Task: estimate the DFT (r2SCAN) result for Mg₃Ag₂P₂S in P4/mmm, no. 123 (pressure: 16 GPa).
Answer: volume change -13.38 %

Q: What does DFT (r2SCAN) give for Ge₂Si₅C in P3m1, no. 156 (pressure: 3 GPa)?
A: The volume change is -2.855 %.

Task: estimate the DFT (PBEsol) result for FeRu₄In₅ in P4/mmm, no. 123 (pressure: 2.5 GPa).
Answer: volume change -1.436 %

Q: What does hybrid DFT (HSE06) give for Rb₂KNb₃O₉ in P3m1, no. 156 (pressure: 6 GPa)?
A: The volume change is -4.877 %.

Task: estimate the DFT (r2SCAN) result for Ga₂GeN in P6₃/mmc, no. 194 (pressure: 3 GPa).
Answer: volume change -2.577 %

Q: What does DFT (r2SCAN) give for Rh₃IrAl₄ in P4/mmm, no. 123 (pressure: 5 GPa)?
A: The volume change is -2.115 %.

Q: What does HSE06+D3 give for C₃₀H₂₀ in P-1, no. 2 (pressure: 2 GPa)?
A: The volume change is -11.73 %.

Task: estimate the DFT (r2SCAN) result for Zr₄GaSi in I422, no. 97 (pressure: 6 GPa).
Answer: volume change -4.501 %

Q: What does DFT (r2SCAN) give for Au₂Pb₅ in R-3m, no. 166 (pressure: 1.5 GPa)?
A: The volume change is -2.639 %.

Task: estimate the DFT (r2SCAN) result for LiY₂Cu₂ in P4/mbm, no. 127 (pressure: 8 GPa).
Answer: volume change -10.77 %

Task: estimate the DFT (PBEsol) result for HfFe4Al8 in I4/mmm (at 5 GPa).
Answer: volume change -3.145 %

Task: estimate the hybrid DFT (HSE06) result for GeSe₂ in I-42d, no. 122 (pressure: 4 GPa).
Answer: volume change -15.43 %

Task: estimate the DFT (r2SCAN) result for Au₄CuBi₄ in I-42m, no. 121 (pressure: 6 GPa).
Answer: volume change -5.980 %

Q: What does DFT (r2SCAN) give for Sc₉Al₃N₂ in P-3m1, no. 164 (pressure: 16 GPa)?
A: The volume change is -12.69 %.

Q: What does DFT (r2SCAN) give for PbGe14Si in P3m1 (at 2 GPa)?
A: The volume change is -2.748 %.

Q: What does hybrid DFT (HSE06) give for LaYO₃ in R-3, no. 148 (pressure: 3 GPa)?
A: The volume change is -2.372 %.